Task: estimate the r²SCAN result for Cd3HgS4 (Pm-3m).
Answer: average DOS within approximately ±0.2 eV of the Fermi level 0.111 states/eV per atom

Task: estimate the PBEsol result for LiBa2CuO4 (P4/mmm) (with the lattice vectors of LiSr2CuO4).
Answer: average DOS within approximately ±0.2 eV of the Fermi level 0.100 states/eV per atom, polycrystalline shear modulus in the Voigt-Reuss-Hill approximation 66.49 GPa, Hill-averaged Young's modulus 175.6 GPa, C11 263.2 GPa, C12 94.40 GPa and C13 127.5 GPa

Task: estimate the r²SCAN result for Ti2Pt3 (Immm).
Answer: average DOS within approximately ±0.2 eV of the Fermi level 0.803 states/eV per atom

Q: What does vdW-DF give for Sc5Pt4Ga (P4/mmm) (remark: doubtful)?
A: The average DOS within approximately ±0.2 eV of the Fermi level is 0.606 states/eV per atom.